{"formula": "cubic AlN (aluminum nitride)", "sg": "No. 225", "case": "(110) face, t_film = 8.6 Å", "experiment": "AlN (phase not stated): electron affinity 1.9 eV (clean surface, approximate)", "xc": "DFT-HSE06", "conduction band minimum below the vacuum level [eV]": 3.17}
{"formula": "InAs (indium arsenide)", "case": "film with its surfaces parallel to the (10-10) planes, t ≈ 8 Å, outermost As atoms replaced with P", "xc": "HSE06@PBE", "conduction band minimum below the vacuum level [eV]": 4.16}
{"formula": "monoclinic BiSb3Se4Te2", "sg": "No. 6", "case": "freestanding sheet, 2L", "xc": "DFT-r2SCAN", "conduction band minimum below the vacuum level [eV]": 4.64}
{"formula": "monoclinic TiGe2O6", "sg": "No. 5", "case": "(001) face, t_film = 17.3 Å", "xc": "DFT-PBE", "conduction band minimum below the vacuum level [eV]": 4.66}
{"formula": "CdSb", "sg": "Pbca", "case": "(001) surface, 4.3 Å film", "xc": "DFT-r2SCAN", "conduction band minimum below the vacuum level [eV]": 3.43}
{"formula": "monoclinic ZnWO4 (zinc tungsten oxide)", "sg": "No. 13", "case": "(001) face, t_film = 10.0 Å", "xc": "rVV10", "conduction band minimum below the vacuum level [eV]": 4.56}
{"formula": "monoclinic KCu3S2 (potassium copper sulfide)", "sg": "No. 12", "case": "(100) face, t_film = 13.2 Å", "xc": "DFT-r2SCAN", "conduction band minimum below the vacuum level [eV]": 2.96}
{"formula": "trigonal Ge2SiC", "sg": "No. 156", "case": "(11-20) face, t_film = 8.7 Å", "xc": "DFT-r2SCAN", "conduction band minimum below the vacuum level [eV]": 4.49}